Simulation summary

According to r²SCAN, Y2CO (R-3m) has an absorption cross section per unit volume of a small sphere in water from 400 to 700 nm of 14 μm²/μm³ and an absorption cross section per unit volume of a small sphere in water from 700 to 1350 nm of 5.6 μm²/μm³.

At the r²SCAN level, intermetallic Sr5Mg4Al (P4/mmm) shows an absorption cross section per unit volume of a small sphere in water from 400 to 700 nm of 34 μm²/μm³ and an absorption cross section per unit volume of a small sphere in water from 700 to 1350 nm of 9.1 μm²/μm³.

At the r2SCAN+rVV10 level, intermetallic CaCuBi2 (P4/nmm) shows an absorption cross section per unit volume of a small sphere in water from 400 to 700 nm of 20 μm²/μm³ and an absorption cross section per unit volume of a small sphere in water from 700 to 1350 nm of 6.1 μm²/μm³.

At the r²SCAN level, intermetallic LaAu7Ga5 (Imm2) shows an absorption cross section per unit volume of a small sphere in water from 400 to 700 nm of 16 μm²/μm³ and an absorption cross section per unit volume of a small sphere in water from 700 to 1350 nm of 2.5 μm²/μm³.

According to r²SCAN, intermetallic Mg6In2Ga (P-62m) has an absorption cross section per unit volume of a small sphere in water from 400 to 700 nm of 6.3 μm²/μm³ and an absorption cross section per unit volume of a small sphere in water from 700 to 1350 nm of 2.3 μm²/μm³.

According to r²SCAN, intermetallic Ca3MgIn (Cmcm) has an absorption cross section per unit volume of a small sphere in water from 400 to 700 nm of 33 μm²/μm³ and an absorption cross section per unit volume of a small sphere in water from 700 to 1350 nm of 5.1 μm²/μm³.

At the r²SCAN level, Ca2PtGa7 (P-4m2) shows an absorption cross section per unit volume of a small sphere in water from 400 to 700 nm of 11 μm²/μm³ and an absorption cross section per unit volume of a small sphere in water from 700 to 1350 nm of 5.3 μm²/μm³.

According to r²SCAN, intermetallic LaPdCuAl5 (Imm2) has an absorption cross section per unit volume of a small sphere in water from 400 to 700 nm of 12 μm²/μm³ and an absorption cross section per unit volume of a small sphere in water from 700 to 1350 nm of 4.6 μm²/μm³.

At the r²SCAN level, praseodymium platinum antimonide (Pr3Pt3Sb4) (I-43d) shows an absorption cross section per unit volume of a small sphere in water from 400 to 700 nm of 9.6 μm²/μm³ and an absorption cross section per unit volume of a small sphere in water from 700 to 1350 nm of 9.0 μm²/μm³.

According to r²SCAN, intermetallic ZrPd9Au2 (P4/mmm) has an absorption cross section per unit volume of a small sphere in water from 400 to 700 nm of 16 μm²/μm³ and an absorption cross section per unit volume of a small sphere in water from 700 to 1350 nm of 4.4 μm²/μm³.

At the r²SCAN level, scandium phosphide (Sc5P3) (P63/mcm) shows an absorption cross section per unit volume of a small sphere in water from 400 to 700 nm of 17 μm²/μm³ and an absorption cross section per unit volume of a small sphere in water from 700 to 1350 nm of 7.8 μm²/μm³.

At the r²SCAN level, Au4Zn (I4/m) shows an absorption cross section per unit volume of a small sphere in water from 400 to 700 nm of 30 μm²/μm³ and an absorption cross section per unit volume of a small sphere in water from 700 to 1350 nm of 0.81 μm²/μm³.

At the r²SCAN level, scandium gold aluminum germanide (Sc3AuAl3Ge2) (P-62m) shows an absorption cross section per unit volume of a small sphere in water from 400 to 700 nm of 12 μm²/μm³ and an absorption cross section per unit volume of a small sphere in water from 700 to 1350 nm of 5.0 μm²/μm³.

According to r²SCAN, Sc6AsP5 (C2/m) has an absorption cross section per unit volume of a small sphere in water from 400 to 700 nm of 13 μm²/μm³ and an absorption cross section per unit volume of a small sphere in water from 700 to 1350 nm of 3.9 μm²/μm³.

At the r²SCAN level, Au4GaSn2Sb (P2/m) shows an absorption cross section per unit volume of a small sphere in water from 400 to 700 nm of 7.6 μm²/μm³ and an absorption cross section per unit volume of a small sphere in water from 700 to 1350 nm of 1.7 μm²/μm³.

According to r²SCAN, Sc4MgC2Sb (P-6m2) has an absorption cross section per unit volume of a small sphere in water from 400 to 700 nm of 23 μm²/μm³ and an absorption cross section per unit volume of a small sphere in water from 700 to 1350 nm of 6.2 μm²/μm³.

According to r²SCAN, intermetallic ScNiZnIn (F-43m) has an absorption cross section per unit volume of a small sphere in water from 400 to 700 nm of 14 μm²/μm³ and an absorption cross section per unit volume of a small sphere in water from 700 to 1350 nm of 4.8 μm²/μm³.

According to r²SCAN, intermetallic MoRh5 (Cmmm) has an absorption cross section per unit volume of a small sphere in water from 400 to 700 nm of 6.2 μm²/μm³ and an absorption cross section per unit volume of a small sphere in water from 700 to 1350 nm of 1.8 μm²/μm³.

According to r²SCAN, Zr2PdGa8 (P4/mmm) has an absorption cross section per unit volume of a small sphere in water from 400 to 700 nm of 13 μm²/μm³ and an absorption cross section per unit volume of a small sphere in water from 700 to 1350 nm of 3.9 μm²/μm³.

At the r²SCAN level, intermetallic CaIr2Zn3 (Cmcm) shows an absorption cross section per unit volume of a small sphere in water from 400 to 700 nm of 25 μm²/μm³ and an absorption cross section per unit volume of a small sphere in water from 700 to 1350 nm of 7.1 μm²/μm³.

At the r²SCAN level, ordered SrIn1.5Al0.5 (P3m1) shows an absorption cross section per unit volume of a small sphere in water from 400 to 700 nm of 12 μm²/μm³ and an absorption cross section per unit volume of a small sphere in water from 700 to 1350 nm of 1.5 μm²/μm³.

At the r²SCAN level, LaTiNbIr2 (I-4m2) shows an absorption cross section per unit volume of a small sphere in water from 400 to 700 nm of 14 μm²/μm³ and an absorption cross section per unit volume of a small sphere in water from 700 to 1350 nm of 5.4 μm²/μm³.

At the r²SCAN level, intermetallic Sc12Ni5In (Immm) shows an absorption cross section per unit volume of a small sphere in water from 400 to 700 nm of 18 μm²/μm³ and an absorption cross section per unit volume of a small sphere in water from 700 to 1350 nm of 5.1 μm²/μm³.

According to r²SCAN, intermetallic BaIr2Al9 (P6/mmm) has an absorption cross section per unit volume of a small sphere in water from 400 to 700 nm of 9.7 μm²/μm³ and an absorption cross section per unit volume of a small sphere in water from 700 to 1350 nm of 3.1 μm²/μm³.